Calculated properties

LAK run on Ba (barium) (space group Im-3m, #229), r2SCAN lattice parameters and atomic positions (remark: the structure isn't fully relaxed) finished: G/A (ballistic) across (001) = 0.294 ×10¹⁵ S/m², G/A (ballistic) across (110) = 0.301 ×10¹⁵ S/m², G/A (ballistic) across (111) = 0.301 ×10¹⁵ S/m²
B2GP-PLYP-D3(BJ)//ωB97X-D3(BJ) run on gas-phase ion-pair formation e⁻ + SeMe(SH) → SeMe⁺ + SH⁻ + e⁻ (remark: not checked against measurements) finished: thermochemical reaction threshold ΔE(0 K) = 8.97 eV
DFT (PBEsol) run on w-AlN:La with La at 33.3% of cation sites, (0001) growth plane, 0% biaxial strain, one quasi-random Al32La16N48 simulation cell, free of domain walls (remark: the same calculation in r2SCAN+rVV10 missed its lab check) finished: piezoelectric strain coefficient d33,f of a clamped thin film, normal to the film plane = 5.76 pm/V
rev-vdW-DF2 with HSE06 band edges run on cristobalite-like GeSe2 (space group I-42d), Ta on Ge's site, with the pure elements as reservoirs (remark: not checked against measurements) finished: formation energy with the Fermi level at midgap = -0.18 eV, thermodynamically stable charge state at E_F = E_VBM + E_g/2 = 1 e
r2SCAN + T-matrix and Boltzmann transport run on 3C-silicon carbide (space group F-43m, #216), As at an interstitial site, 1E20 defects/cc, defect charge +5, free-carrier scattering off (remark: this method missed its lab check on dopants that give free carriers; the defect's scattering is probably a little low; may not be converged in the phonon mesh) finished: relative reduction in κ_ph (300 K) = 62 %, 300 K thermal resistivity rise due to defects = 3.2 m K/kW
PBEsol ΔSCF on r2SCAN+rVV10 geometries run on bare a-InGaZnO4, C atom (in C8H24N4Ta; bonded to 3 H and N; one of 8 alike) of the adsorbed product of the step Ta(NMe2)5 → Ta(NMe2)4* + NMe2*, surface coverage 0.86 nm⁻² (remark: its lab check passed, but had no case like this; one small patch, and a learned potential made the glass; the product may have lower forms) finished: C 1s XPS binding energy referred to the vacuum level of the surface before adsorption and calibrated to a single measured peak = 290.97 eV
rev-vdW-DF2//r2SCAN+rVV10 run on bare Mo(110) surface, MoO2Cl2 adsorbed on a full inhibitor layer of pyrrole (bound by pyrrole → C4H4N* + ½ H2; 4.6 per nm²), less one molecule per cell,, A = 1.54 nm² per cell (remark: not checked against measurements; the inhibitors move aside, over an unknown barrier) finished: molecular ΔE_ads (negative for binding) = -3.96 eV
rev-vdW-DF2 run on CO adsorbed on Ru(0001) precovered with 11.8 O per nm², 1.02 nm² cell finished: adsorbate net charge from Bader charge analysis = -0.08 e, change in work function due to adsorption = 0.05 eV, highest unscaled harmonic adsorbate frequency ω_max = 2023 cm-1
RPBE run on AlN (aluminum nitride) (space group P63mc, #186), ordered B-for-Al substitution (1 per 8 Al sites), B4 parent lattice, cell formula Al7BN8, cell symmetry P3m1, total charge 0, shear plane (10-10), shear direction [-12-10], all other stresses zero (remark: not checked against measurements; the functionals may not fail in the same way; earlier instabilities weren't tested; the crystal gives way abruptly) finished: ideal shear strength (first maximum of the true stress) = 13.6 GPa, engineering shear strain γ_m corresponding to the stress maximum = 12.5 %
r2SCAN+rVV10 run on BCl3 adsorbate on a clean TiSi2(001) substrate (C54 phase), molecular adsorbate, areal density 0.64 nm⁻² (remark: the thin slab distorts; the surface is metastable, as it has a lower form) finished: closest bonding distance of adsorbate Cl to surface Ti = 2.61 Å, closest bonding distance of adsorbate B to surface Si = 2.01 Å, largest change in d(B–Cl) from the free to the adsorbed molecule = 0.172 Å
r2SCAN+rVV10 run on a-Si3N4 surface bearing 4.3 NH2 groups and 4.3 NH groups per nm², reaction [C5HF6O2]* + Mo(CO)6 → [C5HF6O2]Mo(CO)5* + CO at a full inhibitor layer of hexafluoroacetylacetone (enol) (bound by Hhfac + NH2* → C5HO2F6* + NH3; 1.7 per nm²), less one molecule per cell,, A = 1.16 nm² per cell (remark: not checked against measurements; its edge-sharing tetrahedra may be unusually reactive; one patch of a glass that a learned potential made; the slab has a lower form) finished: E_TS − E(separated reactants) = 0.78 eV, activation energy from the adsorbed state = 1.50 eV, reaction energy from the separated reactants to the adsorbed products = 0.32 eV, net reaction energy with reactants and products at infinite separation = 0.52 eV
LAK on r2SCAN geometries run on non-crystalline Ga2O3, Ga atom (bonded to 5 O; 3.75 Å from the defect) at an O vacancy (charge 0; the missing O was bonded to 3 Ga; nearest metals Ga at 1.3 Å, Ga at 1.7 Å, Ga at 3.0 Å, Ga at 3.2 Å and Ga at 3.3 Å) (remark: such values missed their lab check; a learned potential made the glass; includes a lasting rearrangement of the glass) finished: quadrupole interaction constant C_Q of the ⁷¹Ga nucleus = -17.3 MHz
ωB97M-V//r2SCAN+rVV10 run on fluorinated α-Al2O3(0001) with 10.2 F/nm², reaction Al(py)* + pyridine(g) → Al(py)2* (py = pyridine) at a top Al atom (originally bonded to 3 F and 3 O), surface: rebuilt, cell area: 1.37 nm² (remark: not checked against measurements; a state may be metastable; the starting site has a lower form; the surface has many rebuilt forms, and lower ones may exist) finished: ligand-uptake reaction energy = -0.89 eV
PBEsol ΔSCF on r2SCAN+rVV10 geometries run on α-cristobalite SiO2(101) with 4.9 single silanols per nm², C atom (in a molecule with no bond to the surface; bonded to 2 H and 2 C) of intact adsorbed (2,4-dimethylpentadienyl)(ethylcyclopentadienyl)ruthenium, coverage 0.61 per nm² (remark: not checked against measurements) finished: core-level C 1s binding-energy shift (relative to C bonded to 2 H and 2 C in gaseous Ru(EtCp)(dmpd)) = 0.00 eV
HSE06-D3(BJ) on r2SCAN+rVV10 geometries run on one H2 molecule on free-standing pristine monolayer 1H-MoSe2 (remark: r2SCAN+rVV10 missed its lab check on the few such cases measured) finished: E_ads (physisorption, negative = bound) = -0.059 eV
CCSD(T)//ωB97X-D3(BJ) run on reaction SiH2(CO)(g) + e⁻ → SiH2⁻(g) + CO⁺(g) + e⁻ (remark: not checked against measurements) finished: thermochemical reaction threshold ΔE(0 K) = 13.85 eV
r2SCAN+rVV10 run on AlSb (aluminum antimonide) (space group F-43m, #216), Cr at an interstitial site (remark: the guest may have taken a host atom's site) finished: Bader charge of the Cr atom in charge state -1 = 0.48 e
ωB97M-V/SMD//B3LYP-D4 with no outer waters run on aqueous [Al(C2H6O2)(H2O)5]³⁺, octahedral, singlet, ligand bound by 1 alcohol OH, protonated at alcohol O and coordinated alcohol O; ligand, in any protonation state: ethylene glycol finished: HOMO energy = -11.250 eV, E_LUMO (possibly a diffuse state) = 0.267 eV, solvation energy ΔE_solv in implicit solvent = -1833.1 kJ/mol, dipole moment in the center-of-mass frame = 6.48 D
r2SCAN (VASP) run on Al (aluminum) (space group Fm-3m, #225), Ni solute atom at an Al lattice site, coherent TB on (111), finished: relaxation volume far from the fault = -8.7 Å³
transition-state theory on r2SCAN+rVV10 run on a-HfO2 (6.7 OH/nm²), reaction [C5H7O2]* + HfCp2Cl2 → Cl* + [C5H7O2]Hf(C5H5)2Cl* (HfCp2Cl2 = dichlorobis(cyclopentadienyl)hafnium) at a full inhibitor layer of acetylacetone (enol) (bound by Hacac + OH* → C5H7O2* + H2O; 3.3 per nm²), cell footprint 1.19 nm², gas pressure set to 10 Pa (remark: not checked against measurements; from a constrained structure, not a true saddle; one patch of a glass that a learned potential made; the product can fall back, so it assumes a further step that takes 1 s; with estimated vibrations) finished: log₁₀ of the net reaction rate per surface site (s⁻¹) at 150 °C, side reactions ignored = -18.7, log₁₀ of the net reaction rate per surface site (s⁻¹) at 250 °C, side reactions ignored = -15.3, log₁₀ of the net reaction rate per surface site (s⁻¹) at 350 °C, side reactions ignored = -13.9
r2SCAN-D4/SMD//B3LYP-D4 run on attack of two HF molecules in water that cleaves the Ta–O bond of TaO(OH)2-OTaO(OH)2 (a molecular model of Ta2O5), extra explicit H2O: 3, etchant: 1 mol/L, preassociated, pathway: metal binds incoming ligand first (remark: this method missed its lab check; in ωB97M-V/SMD it lies below a neighboring minimum, so is no barrier from that side; includes the metal's uptake of water; the metal may hold too few waters; forms with a further bridge, which can be much lower, were left out) finished: free energy of the third transition state (2 hydrogen transfers) relative to the isolated reactants at 25 °C = -103.5 kJ/mol, Gibbs free energy of TS6 (Ta-O bond cleavage) relative to the separated reactants at 25 °C = -108.4 kJ/mol
ωB97M-V//ωB97X-D3(BJ) run on gaseous SiN, name: silicon mononitride finished: IE_ad = 9.75 eV, adiabatic electron affinity (EA_a) = 2.80 eV
PBE0-D3(BJ) run on gas-phase reaction SiH2Br2 + NH3 → SiH2Br(NH2) + HBr (remark: not checked against measurements; the saddle lies below the separated products; the barrier from the reactants' complex may be much higher) finished: single-step enthalpy barrier at 298 K from separated reactants = 12.9 kJ/mol, entropic term ΔS‡ of the one-step barrier at 298 K and 1 bar, measured from separated reactants = -151 J/(mol K)
r2SCAN+rVV10 run on polar orthorhombic Hf0.5Zr0.5O2 (space group 29) with cation-site Gd at 6.25% and compensating O vacancies on 1.56% of the O sublattice, (001) layer under equibiaxial strain of 0%, one Hf15Zr15Gd2O63 special quasi-random cell, domain-wall-free polarization reversal through the tetragonal phase (remark: not checked against measurements) finished: ΔE_sw (switching barrier) = 50.0 meV per formula unit, reaction energy of polarization switching, E_final − E_initial, without dopant rearrangement = 21.7 meV per formula unit, spontaneous polarisation along c, taken as half the switched charge = 48.5 μC/cm2